Simulation summary

BBi3N (P2, No. 3)
functional: DFT (r2SCAN)
ΔH_f: -0.52 eV atom⁻¹

Li2Gd2InSn (P-6m2, No. 187)
functional: DFT (r2SCAN)
ΔH_f: -0.55 eV atom⁻¹